Simulation summary

When RuTeS (space group Pbca) is calculated with r2SCAN+rVV10, the magnetic moment per atom is 0.00 μB/atom.
When NbGe₂ (space group P6₂22) is calculated with DFT-r2SCAN, the magnetic moment per atom is 0.00 μB/atom.
When CuMg2O3 (space group C2/m) is calculated with DFT-HSE06, the magnetic moment per atom is 0.00 μB/atom.
When CsLiUSe₃ (space group Cmcm) is calculated with r2SCAN+rVV10, the magnetic moment per atom is 0.00 μB/atom.
We ran DFT-r2SCAN on LiIn2N2 (space group P63/mmc) and found that its magnetic moment per atom is 0.00 μB/atom.
When Mn₂InTaO₆ (space group R3) is calculated with r2SCAN+U, the magnetic moment per atom is 0.00 μB/atom.
When Cs₂Rb₂PdTe₂Cl₂ (space group Cmcm) is calculated with r2SCAN+rVV10, the magnetic moment per atom is 0.00 μB/atom.
When MnIr₄Ga₃ (space group Im-3m) is calculated with DFT-r2SCAN, the magnetic moment per atom is 0.00 μB/atom.
When Ti₉In₄C₆ (space group R-3m) is calculated with DFT-r2SCAN, the magnetic moment per atom is 0.00 μB/atom.
We ran DFT-PBEsol on IrPt₂Cu₂ (space group P2₁/m) and found that its magnetic moment per atom is 0.00 μB/atom.
We ran r2SCAN+rVV10 on Ba₂Nd₂Bi₃ (space group R-3m) (remark: 4f moments left out; the magnetic order is undecided) and found that its magnetic moment per atom is 0.14 μB/atom.
When Ta₂WAu (space group P4/nmm) is calculated with DFT-PBEsol, the magnetic moment per atom is 0.00 μB/atom.
When CsLa₂Te₃ (space group P6₃/mmc) is calculated with r2SCAN+rVV10, the magnetic moment per atom is 0.00 μB/atom.
When Sc3Si2 (space group P63mc) is calculated with DFT-r2SCAN, the magnetic moment per atom is 0.00 μB/atom.
When Cs₃TiMo₂(SO₄)₆ (space group P-1) is calculated with r2SCAN+U (remark: the magnetic order is undecided), the magnetic moment per atom is 0.19 μB/atom.
When Ni₂PdGa₃ (space group Cmmm) is calculated with DFT-r2SCAN, the magnetic moment per atom is 0.00 μB/atom.
When Mg15Zn4O19 (space group P63) is calculated with DFT-HSE06, the magnetic moment per atom is 0.00 μB/atom.
When LiV₆O₇ (space group C2/m) is calculated with DFT-r2SCAN, the magnetic moment per atom is 0.00 μB/atom.
We ran r2SCAN+U+rVV10 on Ni₂GeRe₂TeO₁₄ (space group P-31c) and found that its magnetic moment per atom is 0.00 μB/atom.
We ran DFT-r2SCAN on AcRh2Sn (space group Cmcm) and found that its magnetic moment per atom is 0.00 μB/atom.
When MgBe₂(PO₄)₂ (space group R3) is calculated with DFT-r2SCAN, the magnetic moment per atom is 0.00 μB/atom.
We ran DFT-r2SCAN on Pt₂AuAl (space group P4/mbm) and found that its magnetic moment per atom is 0.00 μB/atom.
We ran DFT-PBEsol on Y₂GeO₄ (space group C2/m) and found that its magnetic moment per atom is 0.00 μB/atom.
We ran HSEsol on MgSi4C4O (space group R3m) and found that its magnetic moment per atom is 0.00 μB/atom.